Simulation summary

optB88-vdW//rev-vdW-DF2 predicts that SiH3 adsorbed on Si-terminated IrSi(011) (axes b < a < c) precovered with 2.5 CH2CHCH2 per nm² (supercell area of 1.57 nm²) (remark: the same calculation in rev-vdW-DF2 missed its lab check on clean surfaces) has a ΔE_form (ref. SiH4(g) and H2(g)) of -1.49 eV. LDA on r2SCAN+rVV10 geometries predicts that a freestanding HfO2 membrane with (111) faces and 6 cation layers, derived from the polar oIII polymorph (Pca2_1) (polar c axis, 1 OH⁻ and 1 H⁺ on the positive and negative faces respectively, doping 2 Gd_Hf and 1 O vacancy per 45 Å², dopants at the positive-face surface cation layer) (remark: not checked against measurements; includes a lasting rearrangement of the host; sensitive to the arrangement of H) has a ΔE_vac(doped) − ΔE_vac(undoped) with ΔE_vac taken as positive minus negative polar face of -0.92 eV. r2SCAN meta-GGA gives a substitutional Ir impurity at the Si site (Ir_Si) in 4H-SiC (space group P63mc) (4H structure, charge state +1, at the silicon site coordinated by 4 carbon atoms at 1.88 to 1.89 Å) (remark: such values missed their lab check) a mean initial-state C 1s binding energy shift of 4 atoms at 2.0 Å from the defect centre, relative to the pristine crystal of 1.30 eV, an initial-state ΔBE(C 1s) vs. defect-free crystal (single atom at r = 3.1 Å from defect center) of 0.61 eV and a mean initial-state C 1s binding energy shift of 3 atoms at 3.6 Å from the defect centre, relative to the pristine crystal of 0.40 eV. harmonic transition-state theory on RPBE//rev-vdW-DF2 predicts that the dissociation of adsorbed Rh(hfac) into an adsorbed Rh adatom and adsorbed hfac on Rh(100) (hfac: hexafluoroacetylacetonate) has a lg(k_rev/s⁻¹) at 300 °C, site-normalised, unit coverages of 7.3. rev-vdW-DF2 predicts that an ordered monolayer of the phosphonic acid C8H19O3P (R-PO(OH)2 → RPO3H* + H*, R = octyl, H* on a surface anion) on bare tetragonal SrTiO3(001), TiO2-ended (surface density 2.2 molecules per nm², 2 in each cell) (remark: not checked against measurements) has a grafting energy per molecule from the vapour onto the ungrafted surface (favourable when negative) of -3.54 eV and a ΔE_rxn per unit area (vs uncoated surface + gas, negative if exothermic) of -7.8 eV/nm². DD-r2SCAN + one-dimensional multiphonon theory with HSE06 coupling predicts that a Sn–P defect pair (Sn_Si–P_Si) in alpha-quartz SiO2 (space group P3221) (M_tot = 1 μ_B at q = 0, M_tot = 0 μ_B at q = -1, metastable state at q = -1) (remark: such values missed their lab check badly, and real capture can be far faster) has a direct multiphonon electron capture cross-section at 300 K, charge state 0 of 6.3e-19 cm². r2SCAN+rVV10 on r2SCAN geometries gives one additional Co atom in an H-free amorphous SiOC network with 9% C (Fermi energy at midgap) (remark: not checked against measurements; the glass is a bond-switching model) an energetically favored charge state of 0.00 e. HISS predicts that a Si dangling bond (backed by three Si, a centre of the Pb family) with P in place of the Si near the interface of SiO2 on Si(110) (0.8 Å into the Si from interface 2) (remark: one site in one model; shallow levels aren't counted) has a stable charge state throughout the Si band gap of 0.00 e. DLPNO-CCSD(T)/CBS//B3LYP-D4 plus ωB97M-V/SMD solvation gives the aqueous reaction HOCl + GeH3(GeH3) → HCl + GeH3(OGeH3) (undissociated molecules at 1 mol/L in pure water, no explicit solvent) (remark: checked against only a few measurements) a ΔG_rxn at 25 °C of -262.7 kJ/mol. LAK on r2SCAN geometries gives an H atom (neighbours Ga at 1.54 Å (which has 3 O); nearest O at 2.77 and 2.82 Å) at an O vacancy holding one H (charge -1; as H on metal; the missing O was bonded to 3 Ga; nearest metals Ga at 1.5 Å, Ga at 1.9 Å, Ga at 2.0 Å, Zn at 2.5 Å and Zn at 3.4 Å) in a-Ga-Zn-O (cation ratio Ga:Zn = 1:2) (remark: such values missed their lab check, which had only other elements; a learned potential made the glass; it may ionize in a larger cell; metals trap two of the electrons, and in HSE06 such forms are almost never as stable as charge +1) a C_Q(²H) of 0.082 MHz and an electric-field-gradient (EFG) asymmetry η of 0.02. r2SCAN meta-GGA predicts that an O atom (bonded to 3 In; 2.72 Å from the defect) at an O vacancy (charge 0; the missing O was bonded to 3 In and 1 Zn; nearest metals In at 2.1 Å, Zn at 2.1 Å, In at 2.1 Å, In at 2.4 Å and In at 3.8 Å) in amorphous In-Zn oxide (In:Zn = 5:1) (remark: not checked against measurements; a learned potential made the glass; it may ionize in a larger cell; with the core hole its sign may differ) has an O 1s XPS binding energy shift (initial-state approximation) referenced to the mean of all O sites in the defect-free film of 0.02 eV and an O 1s BE shift (initial state only, same atom, defective minus pristine) of 0.38 eV. r2SCAN on rescaled PBEsol geometries gives a freestanding 0.79-nm-thick (0001)-oriented thin film of hexagonal Co (space group P63/mmc) (4-atomic-layer slab, ordered Cl adsorption on the top side at a coverage of 9.6 × 10¹⁴ atoms/cm², conduction along [11-20] at 300 K) (remark: not checked against measurements; a lower magnetic state may have been missed; the adsorbed atoms are so close that they probably repel and overlap) a ballistic Landauer conductance per width of 8.35 G₀/nm, a ballistic Landauer conductance per cross-sectional area G/A of 0.809 ×10¹⁵ S/m², a ratio of ballistic conductance per cross-sectional area to that of the bulk of 0.763, a conductivity relative to bulk at the same constant relaxation time of 0.708, a ratio of majority-spin to total ballistic conductance of 54 % and a G_bal/G_bal,clean along the same crystal direction of 0.779. r2SCAN on HSE06 geometries predicts that a F–Se defect pair (F_i–Se_Si) in c-Si (charge 0, spin 1/2, about Cs symmetry, nucleus: Se with 3 Si at 2.41 to 2.42 Å and 1 F at 2.50 Å, part of the defect, 2.42 Å from the atom with the most spin) (remark: probably depends on the cell's size; sensitive to the k-mesh; the isotropic part lacks core polarization; in a test radical the isotropic part was over 25% off the all-electron value) has an isotropic ⁷⁷Se hyperfine coupling constant of 513 MHz and an axial part b of the ⁷⁷Se hyperfine interaction (A∥ = a_iso + 2b) of 22.9 MHz. r2SCAN with HSE06 band edges gives a substitutional K impurity at the Al site (K_Al) in cubic Ga7AlAs8 (space group F-43m) (ordered phase of the alloy, optimal growth conditions for incorporation, chemical potentials of -1.08 eV (K) and -1.06 eV (Al) relative to their elemental references) (remark: not converged with the cell's size; not checked against measurements) a formation energy (charge +2, Fermi level at VBM) of 4.25 eV, a formation energy (charge 0, Fermi level at VBM) of 3.61 eV and a formation energy (charge -2, Fermi level at VBM) of 5.18 eV. r2SCAN on HSE06 geometries predicts that a substitutional Ti impurity at the Ga site (Ti_Ga) in zinc blende GaP (charge 0, spin 1/2, about D2 symmetry, nucleus: P with 4 Ga at 2.36 Å, 5.95 Å from the atom with the most spin, mean of 4 alike) has a spin density integrated over the atom's Voronoi cell of 0.001 electrons. r2SCAN meta-GGA gives a Zn atom (bonded to 4 O; 2.97 Å from the defect) at interstitial H (charge +1; as a hydroxyl; nearest metals Zn at 2.4 Å, Zn at 2.5 Å, In at 2.7 Å, In at 2.7 Å and Zn at 3.0 Å) in amorphous In-Zn oxide (In:Zn = 1:2) (remark: not checked against measurements; a learned potential made the glass; without the cell's charged background, about 0.2 eV higher per unit of positive charge; with the core hole its sign may differ) a Zn 1s XPS binding energy shift (initial-state approximation) referenced to the mean of all Zn sites in the defect-free film of 0.19 eV and a Zn 1s BE shift (initial state only, same atom, defective minus pristine) of -0.10 eV. binary-encounter-Bethe (BEB) theory on G0W0 levels//ωB97X-D3(BJ) predicts that gaseous HOCO (name: hydroxyformyl radical) (remark: not checked against measurements) has a σ_ion (total, electron impact, 100 eV) of 4.95 Å², a σ_ion (total, electron impact, 200 eV) of 4.29 Å², a σ_ion (total, electron impact, 500 eV) of 2.70 Å² and a σ_ion (total, electron impact, 1000 eV) of 1.69 Å². r2SCAN meta-GGA predicts that a freestanding 0.37-nm-thick (010)-oriented thin film of orthorhombic Ni2Si (space group Pnma) (2 atomic layers thick, [100] transport direction, T = 300 K) (remark: not checked against measurements) has a ballistic Landauer conductance per width of 7.14 G₀/nm, a ballistic Landauer conductance per cross-sectional area G/A of 1.50 ×10¹⁵ S/m², a ratio of ballistic conductance per cross-sectional area to that of the bulk of 2.20 and a conductivity relative to bulk at the same constant relaxation time of 1.81. harmonic transition-state theory on r2SCAN+rVV10//rev-vdW-DF2 predicts that the reaction NiCp(NO)* → Ni(cyclo[CCHCHCHCH])(NO)* + H* on Al/Ni-terminated NiAl(110) precovered with 3.0 (Cp) per nm² (1.64 nm² cell) (remark: the same calculation in rev-vdW-DF2 missed its lab check on clean surfaces' barriers; any barrier to entering the layer is left out; may be too fast, as any rise to the separated fragments isn't counted) has a log10 of the probability of reaction per impinging gas molecule at 300 °C, provided the layer does not block it of -3.3. r2SCAN meta-GGA gives a vacancy–Fe defect pair (V_Sc–Fe_Sc) in cubic Sc2O3 (space group Ia-3) (at the global minimum of its migration energy profile) (remark: a rival form or path lies close; the supercell may bias an open shell's anisotropy; not checked against measurements) a lowest eigenvalue of the elastic dipole tensor in charge state -3, with the Fermi level at the VBM (positive for lattice expansion) of 3.7 eV, a P2 (principal elastic dipole components ordered P1 ≤ P2 ≤ P3, positive = expansive), q = -3, EF = E_VBM of 4.8 eV and a largest elastic dipole eigenvalue at charge -3, Fermi energy at the valence-band maximum (positive if the lattice expands) of 12.1 eV. DD-PBE0 on HSE06 geometries gives a Zr–Be defect pair (Zr_Ga–Be_Ga) in β-Ga2O3 (space group C2/m) (charge +1, spin 1/2, on the Ga site with 4 O at a mean 1.84 Å and the Ga site with 6 O at a mean 2.00 Å, about C1 symmetry, nucleus: Ga with 6 O at 1.92 to 2.11 Å, 2.11 Å from the atom with the most spin) a CQ(⁶⁹Ga) of 22.2 MHz and a spin density integrated over the atom's Voronoi cell of -0.006 electrons. RPBE//rev-vdW-DF2 predicts that the reaction Ti(N(CH3)2)2Cl2* → Ti(N(CH3)2)2Cl* + Cl* on Al-terminated Al3Ti(110) precovered with 2.9 CH3CH(CH2)CH3 per nm² (supercell area of 1.4 nm²) (remark: the barrier may be too high, as the path starts above the reactants' lowest state; the layer rearranges into a higher form than its reference, and a lower one may exist; the search may have missed a lower arrangement of the layer) has a TS energy vs. gas-phase reactant of 2.72 eV and a ΔEa,app (covered − clean), with gas-phase reference states of 2.49 eV. r2SCAN meta-GGA gives Si_Al near the a-Al2O3/a-SiO2 interface (a-Al2O3 side, 0.1 Å from interface 2, site with 4 O nearest neighbors) (remark: one site in one model; includes a wider rearrangement of the stack; not converged with the cell's size; the same calculation in HSE06 missed its lab check) a Hubbard U of the defect level, U_eff, with q = 0 as the middle charge state of -2.16 eV. transition-state theory on PBEsol with r2SCAN+rVV10's prefactor gives an isolated Au adatom on W(110) under 1.5% biaxial tensile strain (remark: not checked against measurements) a rate constant k_hop(25 °C) per path, easiest direction of 3.4e+07 s⁻¹, a rate constant k_hop(100 °C) per path, easiest direction of 2.7e+08 s⁻¹, a rate constant k_hop(250 °C) per path, easiest direction of 2.8e+09 s⁻¹ and a rate constant k_hop(400 °C) per path, easiest direction of 1e+10 s⁻¹. r2SCAN+rVV10//rev-vdW-DF2 predicts that the reaction Al(CH3)2Cl* → Al(CH3)Cl* + CH3* on Al-terminated RuAl(100) precovered with 2.5 Me-amd per nm² (1.61 nm² cell, Me-amd: N,N'-dimethylacetamidinate) (remark: the same calculation in rev-vdW-DF2 missed its lab check on clean surfaces' barriers; the layer rearranges into a higher form than its reference, and a lower one may exist) has an activation barrier relative to the adsorbed reactant of 1.05 eV. LAK on r2SCAN geometries gives an In atom (with a share of the trapped electrons; neighbours O at 2.07, 2.12, 2.17 and 2.50 Å; nearest metal In at 2.89 Å; 1.9 Å from the defect) at an O vacancy with one H 3.3 Å away (charge -1; as H on metal; the missing O was bonded to 3 In; the metals nearest to the vacant site are In at 1.4 Å, In at 1.9 Å, In at 2.3 Å, In at 3.1 Å and In at 3.8 Å) in amorphous form of In2O3 (remark: such values missed their lab check, which had only other elements; a learned potential made the glass; metals trap two of the electrons, and in HSE06 such forms are almost never as stable as charge +1; the sign means little, as η is near 1) a nuclear quadrupole interaction constant C_Q(¹¹⁵In) of -171 MHz and an electric-field-gradient (EFG) asymmetry η of 0.92. r2SCAN ΔSCF on r2SCAN+rVV10 geometries predicts that a C atom (in a molecule with no bond to the surface; bonded to 2 H, N and C; one of 2 alike) of intact adsorbed trimethyl(pyrrolidino)silane on H-covered Ru(0001) (θ = 1 ML, fcc sites) (0.99 nm⁻² coverage) (remark: not checked against measurements) has an initial-state part of the C 1s shift (relative to C bonded to 2 H, N and C in gaseous SiMe3(NC4H8), after adding the adsorbate-free surface's work function) of 0.57 eV. RPBE at r2SCAN's lattice gives a Si–N defect pair (Si_C–N_C) in diamond (C) (charge -1, Cs symmetry, local vibrational mode: the 2nd highest of 2) a harmonic vibrational wavenumber of 1363 cm^-1. HSE06 on r2SCAN+rVV10 geometries gives zinc-doped Hf0.5Zr0.5O2, antipolar orthorhombic phase (Pbca), 3.12% of cation sites doped, 1.56% of oxygen sites vacant as compensation (epitaxial constraint: polar phase (001), biaxial strain +2%, orientation of lowest energy for this phase, 1 SQS, Zr16Hf15ZnO63) (remark: not checked against measurements) a calculated Eg (counting any defect levels) of 5.32 eV. RPBE on r2SCAN geometries predicts that Y diffusing by the vacancy mechanism in tetragonal Ti2N (space group P42/mnm) (Ti-site substitutional–vacancy pair, vacancy also on the Ti site) (remark: not checked against measurements) has an Eb(solute–vacancy), with Eb > 0 for attraction of 0.34 eV. RPBE//rev-vdW-DF2 gives the reaction CH2CHCH2* → CH2CHCH* + H* on Al/Ir-terminated IrAl(110) precovered with 3.9 Al per nm² (1.02 nm² cell) (remark: not checked against measurements) a reaction energy for separately adsorbed reactants and products of -0.21 eV. optB88-vdW//rev-vdW-DF2 gives SiH3N(CH3)2* → SiH2N(CH3)2* + H* on Co/Si-terminated CoSi(100) with 3.4 preadsorbed CO per nm² (supercell area of 1.17 nm²) (remark: the same calculation in rev-vdW-DF2 missed its lab check on clean surfaces' barriers; an adsorbed state may be short-lived; it may split as it lands) an activation barrier relative to the adsorbed reactant of 0.14 eV.